crystal & space group & functional & effective hole mass mh* along the direction of largest mass [m0] & splitting between the top two valence bands at the VBM [eV] & closest approach in energy of the next band to the lowest conduction band in the vicinity of the CBM [eV] & minimum VB1–VB2 splitting over states near the VBM [eV] & average in-plane electron effective mass (r2SCAN) [m0] \\
\hline
SeS2 & P-3m1 & r²SCAN & 0.88 & 0.90 & 0.55 & 0.74 & 0.13 \\